{"formula": "LiF(100) [Fm-3m] grown on Cu3VSe4(100) [P-43m]", "xc": "r2SCAN+rVV10", "shortest interatomic distance across the interface [Å]": 1.93}
{"formula": "Pm-3m Pd3Sn(111) on F-43m BAs(111)B, fit 2", "xc": "r2SCAN+rVV10", "shortest interatomic distance across the interface [Å]": 1.93, "interface dipole barrier [eV]": -0.410}
{"formula": "P63/mmc C(0001) on P63/m Si3N4(0001), fit 2", "xc": "r2SCAN+rVV10", "shortest interatomic distance across the interface [Å]": 3.32, "interface dipole barrier [eV]": -0.398}
{"formula": "CoSi2(111) [Fm-3m] grown on NiSb(0001) [P6_3/mmc], lattice match 4", "xc": "r2SCAN+rVV10", "shortest interatomic distance across the interface [Å]": 2.29, "ΔΦ (CoSi2 relative to NiSb) [eV]": 0.571}
{"formula": "Pt(100) [Fm-3m] grown on BiOBr(001) [P4/nmm]", "xc": "r2SCAN+rVV10", "shortest interatomic distance across the interface [Å]": 2.52, "interface dipole barrier [eV]": 1.05}
{"formula": "Al(111) [Fm-3m] grown on InN(0001)B [P6_3mc], lattice match 4", "xc": "r2SCAN+rVV10", "shortest interatomic distance across the interface [Å]": 1.85}
{"formula": "I4/mmm La2BiO2(101) on P63mc CdS(0001)A", "xc": "r2SCAN+rVV10", "shortest interatomic distance across the interface [Å]": 2.20, "interface dipole barrier [eV]": -2.46}
{"formula": "Pnma ZrPtGe(001) on P63mc AlN(10-10)", "xc": "r2SCAN+rVV10", "shortest interatomic distance across the interface [Å]": 2.06, "interface dipole barrier [eV]": 0.486}
{"formula": "NbP(103) [I4_1md] grown on CaF2(111) [Fm-3m]", "xc": "r2SCAN+rVV10", "shortest interatomic distance across the interface [Å]": 2.10, "interface dipole barrier [eV]": 1.26}
{"formula": "CoSi2(110) [Fm-3m] grown on ZnS(110) [F-43m]", "xc": "r2SCAN+rVV10", "shortest interatomic distance across the interface [Å]": 2.24, "interface dipole barrier [eV]": 0.523}
{"formula": "Fm-3m BaF2(111) on P43212 SiO2(100)", "xc": "r2SCAN+rVV10", "shortest interatomic distance across the interface [Å]": 1.61}
{"formula": "Pm-3m ZrRu(110) on R3m RbIO3(11-20)", "xc": "r2SCAN+rVV10", "shortest interatomic distance across the interface [Å]": 2.05, "interface dipole barrier [eV]": 1.21}
{"formula": "Ag(111) [Fm-3m] grown on CaWO4(101) [I4_1/a]", "xc": "r2SCAN+rVV10", "shortest interatomic distance across the interface [Å]": 2.44, "interface dipole barrier [eV]": 0.926}
{"formula": "Be(0001) [P6_3/mmc] grown on BeS(110) [F-43m]", "xc": "r2SCAN+rVV10", "shortest interatomic distance across the interface [Å]": 2.14, "interface dipole barrier [eV]": 0.958}
{"formula": "TaO2(101) [P4_2/mnm] grown on SnSe(100) [Pnma], lattice match 2", "xc": "r2SCAN+rVV10", "shortest interatomic distance across the interface [Å]": 2.48, "interface dipole barrier [eV]": -0.00654}
{"formula": "P6422 TaSi2(0001) on P63/mmc BN(0001)", "xc": "r2SCAN+rVV10", "shortest interatomic distance across the interface [Å]": 2.86, "interface dipole barrier [eV]": 0.738}
{"formula": "Fm-3m Au(100) on P21/c HfO2(11-1)", "xc": "r2SCAN+rVV10", "shortest interatomic distance across the interface [Å]": 2.19, "interface dipole barrier [eV]": 0.442}
{"formula": "In(101) [I4/mmm] grown on CuI(110) [F-43m]", "xc": "r2SCAN+rVV10", "shortest interatomic distance across the interface [Å]": 2.62, "interface dipole barrier [eV]": -0.962}
{"formula": "Pt3Ge(101) [I4/mcm] grown on BeO(0001)B [P6_3mc], lattice match 2", "xc": "r2SCAN+rVV10", "shortest interatomic distance across the interface [Å]": 2.12, "interface dipole barrier [eV]": 1.47}
{"formula": "Fm-3m Au(111) on P42/mnm ZnF2(100), fit 2", "xc": "r2SCAN+rVV10", "shortest interatomic distance across the interface [Å]": 2.66, "interface dipole barrier [eV]": -0.234}
{"formula": "Au(111) [Fm-3m] grown on Li2S(111) [Fm-3m]", "xc": "r2SCAN+rVV10", "shortest interatomic distance across the interface [Å]": 2.59, "interface dipole barrier [eV]": 1.85}
{"formula": "Ta3S2(010) [Aem2] grown on LiBr(110) [Fm-3m], lattice match 2", "xc": "r2SCAN+rVV10", "shortest interatomic distance across the interface [Å]": 2.68, "interface dipole barrier [eV]": -0.0375}
{"formula": "Fm-3m Ir(110) on Fd-3m C(111), fit 4", "xc": "r2SCAN+rVV10", "shortest interatomic distance across the interface [Å]": 2.08}
{"formula": "In(101) [I4/mmm] grown on NbO2(100) [I4_1/a]", "xc": "r2SCAN+rVV10", "shortest interatomic distance across the interface [Å]": 2.33, "interface dipole barrier [eV]": 0.0928}